Ca4MgTe3S2 (#44) by revTPSS (remark: doubtful: it includes the strain energy of another functional's geometry) → enthalpy of mixing ΔH_mix from the Immm end members Ca4MgS5 and Ca4MgTe5 57.71 meV/atom
Ca4MgTe2S3 (#44) by r²SCAN (remark: doubtful: the cell and its end members may not have kept one structure) → enthalpy of mixing ΔH_mix from the Immm end members Ca4MgS5 and Ca4MgTe5 79.35 meV/atom